First-principles data

K3Cr2AgAs4 (C2/m) by r²SCAN -> ρ_calc 3.88 g cm⁻³, decomposition energy ΔE_d (compound minus competing phases) 138 meV per atom, cohesive energy of the solid 2.73 eV/atom
YCoSi3 (I4mm) by r²SCAN -> magnetic moment 0.00 Bohr magnetons per atom
Cs3FeO4 (Cmm2, orthorhombic) by r²SCAN+U (remark: the magnetic order is undecided) -> max. atomic moment 2.28 μB, magnetization 0.09 T, FM stabilisation energy against the most favourable competing order 0.0 meV per magnetic atom
Ti2InN MAX phase by PBE -> ρ_calc 6.41 g cm⁻³, decomposition energy ΔE_d (compound minus competing phases) -68 meV per atom, cohesive energy of the solid 5.61 eV/atom, Fermi-level density of states 0.63 per eV per atom; vs measured: density = 6.54 g/cm³ (theoretical density from lattice parameters)
Na2BeCl4 (P-3m1) by a learned potential, which relaxed it where DFT didn't -> volume from machine-learning force field relaxation without DFT refinement 22.71 Å^3/atom, formation energy E_f from a purely MLIP-based relaxation -1.907 eV/atom, ML-predicted energy above hull at the ML-relaxed geometry 67 meV per atom
MgGa2SiN4 (Pc, monoclinic) by PBE -> ΔE_f -0.77 eV/atom
SrLaTe2 (Pnma, orthorhombic) by PBE -> magnetic moment 0.00 Bohr magnetons per atom
NaHg2F7 (P1, triclinic) by r²SCAN -> cell volume per atom 14.0 Å^3/atom